DFT results

DFT-LDA gives Mo3SnS8 (space group Imm2) a mean density of states in a window of roughly ±0.4 eV centred on EF of 0.225 states/eV per atom.
r2SCAN meta-GGA gives hexagonal LiCu₃In₂ (space group P6₃/mmc) a mean density of states in a window of roughly ±0.4 eV centred on EF of 0.356 states/eV per atom.
DFT (PBE) predicts that orthorhombic TaNbMoSi₆ (space group P222₁) (P2221 configuration, 100% heteroatomic pairs) has a mean density of states in a window of roughly ±0.4 eV centred on EF of 0.318 states/eV per atom.
optB86b-vdW predicts that rhombohedral Ti₃TaCo₁₂ (space group R3̄m) ((0001)-plane biaxial strain: -1.2%) has a mean density of states in a window of roughly ±0.4 eV centred on EF of 1.155 states/eV per atom.
AM05 predicts that orthorhombic ordered TiMoGe₁.₅Si₂.₅ (space group Amm2) has a mean density of states in a window of roughly ±0.4 eV centred on EF of 0.449 states/eV per atom.
BLYP gives orthorhombic Ni₂Si (space group Pnma) a mean density of states in a window of roughly ±0.4 eV centred on EF of 0.407 states/eV per atom.
DFT (PBEsol) gives Ti3TaSi8 (space group C222) a mean density of states in a window of roughly ±0.4 eV centred on EF of 0.281 states/eV per atom.
DFT (PBE) gives Si2CGe (space group P3m1) (-2.25% uniaxial strain along [0001], other dimensions held) a mean density of states in a window of roughly ±0.4 eV centred on EF of 0.166 states/eV per atom, an elastic strain energy of 6.635 meV/atom and a uniaxial stress (tension positive) of -6.372 GPa.